Calculated properties

Compound & Space group & Theory & Lowest direct exciton energy (G0W0+BSE) [eV] & Theoretical exciton binding energy included in the optical gap [eV] \\
\hline
KNa$_2$BN$_2$ & I4/mmm & G0W0 with the Bethe-Salpeter equation (from r2SCAN) & 3.82 & 0.81 \\